DFT results

[B3LYP-D4/C-PCM with 12 explicit outer waters] aqueous [Zr(CH3O3S)(OH)3(H2O)2], octahedral, singlet, ligand bound by 1 sulfuryl O; ligand, in any protonation state: methanesulfonate: mean bond length from Zr to the ligand's sulfuryl O = 2.231 Å, mean bond length from Zr to hydroxide = 1.999 Å, mean bond length from Zr to water = 2.309 Å, number of hydrogen bonds donated to the outer waters = 5, number of hydrogen bonds accepted from the outer waters = 5